Computed values

[r2SCAN] Si, point defect Ir_Si, net spin 0 μB at charge +1 and 1 μB at charge 0 (remark: other motions may carry the capture; the carrier changes its orbital on the way; such barriers missed their lab check, and real ones can be far lower): E_b (Marcus), electron capture, q = +1 = 0.15 eV
[r2SCAN] monoclinic HfO2 (P21/c, No. 14), Si_Hf–Nb_Hf pair, net spin 0 μB at charge +1 and 1 μB at charge 0 (remark: such barriers missed their lab check, and real ones can be far lower): E_b (Marcus), electron capture, q = +1 = 0.04 eV